DFT results

crystal  symmetry  theory  surface energy γ [J m⁻²]
NdBe2BN3H(0001) surface  P-62c, No. 190  r2SCAN  1.0
PbHf2O6(1 0 1) surface  P42/mnm, No. 136  r2SCAN+rVV10  1.6